Calculated properties

formula & symmetry & case & theory & remark & result \\
\hline
Hf5NbIn2 & C2/m & Sn substituting for In, 1 in 8 & HSEsol & - & density of states within about 0.4 eV of the Fermi level 0.589 states/eV per atom \\
monoclinic AlZnCa$_{6}$ & C2/m & neutral V$_{Zn}$, simulation box of 32 atoms & DFT (PBEsol) & - & density of states within about 0.4 eV of the Fermi level 0.931 states/eV per atom \\
MnAu12Ag3 & P4/mmm & - & DFT (PBEsol) & doubtful & density of states within about 0.4 eV of the Fermi level 0.357 states/eV per atom \\
monoclinic TiZrSe$_{4}$ & P2/m & Sc$_{Ti}$, on 1 of 4 sublattice sites & r2SCAN+D3(BJ) & - & density of states within about 0.4 eV of the Fermi level 0.200 states/eV per atom \\
monoclinic CuPdP$_{2}$O$_{7}$ & C2 & neutral Kr$_{i}$, simulation box of 33 atoms & DFT (PBEsol) & not the ground state; doubtful & density of states within about 0.4 eV of the Fermi level 0.318 states/eV per atom; spin polarisation near the Fermi level -20.79 %; net spin moment of the cell 2.967 μB \\
tetragonal InAu$_{3}$Zr$_{4}$ & P4/mmm & neutral Au$_{i}$, simulation box of 32 atoms & DFT (r2SCAN) & - & density of states within about 0.4 eV of the Fermi level 0.855 states/eV per atom \\
Ag6SnSb & P4/mmm & Cd substituting for Sn, 1 in 4 & rMS-RPBEl & doubtful & density of states within about 0.4 eV of the Fermi level 0.298 states/eV per atom \\
triclinic Al$_{11}$FeLa & P$\bar{1}$ & neutral H$_{i}$, simulation box of 26 atoms & r2SCAN+SOC & - & density of states within about 0.4 eV of the Fermi level 0.414 states/eV per atom \\
Ta4V3Rh & P4/mmm & - & HISS & - & density of states within about 0.4 eV of the Fermi level 0.832 states/eV per atom \\
cubic SnAlV$_{6}$ & Pm$\bar{3}$ & - & hybrid DFT (HSE06) & - & density of states within about 0.4 eV of the Fermi level 1.012 states/eV per atom \\
hexagonal AlWNb$_{2}$C$_{2}$ & P6$_{3}$mc & neutral Al$_{W}$, simulation box of 48 atoms & DFT (PBEsol) & - & density of states within about 0.4 eV of the Fermi level 0.356 states/eV per atom \\
tetragonal NbTa$_{5}$Ti$_{2}$ & I4/mmm & - & DFT (r2SCAN) & - & density of states within about 0.4 eV of the Fermi level 1.441 states/eV per atom \\
MoPAs & C2/m & Se substituting for P, 1 in 12 & hybrid DFT (HSE06) & - & density of states within about 0.4 eV of the Fermi level 0.190 states/eV per atom \\
Ca5Cu2Cd & Fmmm & - & HSE12s & - & density of states within about 0.4 eV of the Fermi level 0.569 states/eV per atom \\
orthorhombic PdRh$_{3}$Ba$_{2}$Sb$_{4}$ & C222 & - & AM05 & - & density of states within about 0.4 eV of the Fermi level 0.656 states/eV per atom \\
hexagonal Ni$_{3}$Co$_{3}$Fe & P6$_{3}$/m & neutral Ni$_{Co}$, simulation box of 28 atoms & hybrid DFT (HSE06) & doubtful: the cells may be in different spin or electronic states, so their differences needn't come from the stated change & density of states within about 0.4 eV of the Fermi level 0.298 states/eV per atom; spin polarisation near the Fermi level -28.66 %; net spin moment of the cell 41.74 μB; largest spin moment on one atom 3.303 μB \\
monoclinic NbTa$_{3}$Ti$_{4}$C$_{8}$ & C2/m & P$_{C}$ (site 2 of 4), doped with 6.25% phosphorus & DFT (r2SCAN) & - & density of states within about 0.4 eV of the Fermi level 0.311 states/eV per atom \\
MAX-phase GaV$_{2}$C & - & - & hybrid DFT (HSE06) & - & density of states within about 0.4 eV of the Fermi level 0.401 states/eV per atom \\
hexagonal Zn$_{2}$Ca & P6$_{3}$/mmc & Mg$_{Zn}$ (6-fold site), on 1 of 24 sublattice sites & DFT (r2SCAN) & - & density of states within about 0.4 eV of the Fermi level 0.439 states/eV per atom \\
tetragonal Ir$_{2}$WV & P4/mmm & neutral Ir$_{V}$, simulation box of 32 atoms & DFT (r2SCAN) & - & density of states within about 0.4 eV of the Fermi level 0.659 states/eV per atom \\
rhombohedral Mo$_{3}$Ta$_{2}$ & R$\bar{3}$m & - & r2SCAN+SOC & - & density of states within about 0.4 eV of the Fermi level 0.475 states/eV per atom \\
tetragonal In$_{9}$Mg$_{2}$Sr & P4/mmm & - & optB88-vdW & - & density of states within about 0.4 eV of the Fermi level 0.463 states/eV per atom \\
trigonal TaZrC$_{2}$ & P3m1 & neutral V$_{Zr}$ (site 2 of 3), simulation box of 36 atoms & DFT (PBEsol) & - & density of states within about 0.4 eV of the Fermi level 0.295 states/eV per atom \\
cubic Hf$_{4}$BC$_{3}$ & Pm$\bar{3}$m & neutral C$_{i}$, simulation box of 32 atoms & rSCAN & - & density of states within about 0.4 eV of the Fermi level 0.185 states/eV per atom \\
orthorhombic AlPtCa & Pbcm & neutral Pt$_{Ca}$, simulation box of 24 atoms & r2SCAN+SOC & - & density of states within about 0.4 eV of the Fermi level 0.408 states/eV per atom \\
orthorhombic Nb$_{3}$Ti$_{3}$Ge$_{4}$ & Amm2 & neutral V$_{Ge}$ (site 1 of 3), simulation box of 40 atoms & DFT (r2SCAN) & - & density of states within about 0.4 eV of the Fermi level 0.492 states/eV per atom \\
Fe3Co4NiB4 & Amm2 & Zn substituting for Fe (next to 4 B, 6 Co, 4 Fe and 1 Ni), 1 in 9 & DFT (r2SCAN) & - & density of states within about 0.4 eV of the Fermi level 0.591 states/eV per atom; spin polarisation near the Fermi level -55.95 %; net spin moment of the cell 34.78 μB; largest spin moment on one atom 2.643 μB \\
rhombohedral Pd$_{3}$RhTe$_{6}$ & R3 & - & AM05 & - & density of states within about 0.4 eV of the Fermi level 0.546 states/eV per atom \\
tetragonal GaCuTa$_{4}$ & P4/mcc & neutral O$_{i}$, simulation box of 24 atoms & DFT (r2SCAN) & - & density of states within about 0.4 eV of the Fermi level 0.608 states/eV per atom \\
Hf5Ti2C7 & P-1 & P substituting for C (site 2 of 4), 1 in 14 & hybrid DFT (HSE06) & - & density of states within about 0.4 eV of the Fermi level 0.114 states/eV per atom \\
Hf3Ge2 & P4/mbm & Fe substituting for Ge, 1 in 12 & SOGGA11 & - & density of states within about 0.4 eV of the Fermi level 0.701 states/eV per atom \\
tetragonal Rh$_{3}$YP & I4mm & neutral V$_{Rh}$ (12-fold site), simulation box of 25 atoms & GAM & doubtful: the average over energy may be far from the value at the Fermi level itself, and can even change the other way & density of states within about 0.4 eV of the Fermi level 0.605 states/eV per atom \\